Simulation summary

Calculations on substitutional Be on the Si site in 3C-carborundum in No. 216 (defects of charge -2, ignoring scattering from mobile carriers) with PBEsol (partly with r2SCAN force constants) + T-matrix and Boltzmann transport (remark: the same calculation in r2SCAN missed its lab check on dopants that give free carriers; the defect's scattering is probably a little low; the change in the bonds probably reaches beyond the atoms calculated) yield a phonon thermal conductivity at 300 K and a defect density of 1 × 10¹⁷ cm⁻³ of 483 W/(m K), a lattice thermal conductivity (LTC) with 1 × 10^18 defects/cm^3 at T = 300 K of 481 W/(m K), a k_L (300 K, defect conc. 1e19 cm⁻³) of 465 W/(m K), a phonon thermal conductivity at 300 K and a defect density of 1 × 10²⁰ cm⁻³ of 370 W/(m K) and a lattice thermal conductivity at 300 K for a defect concentration of 1 × 10²¹ cm⁻³ of 196 W/(m K).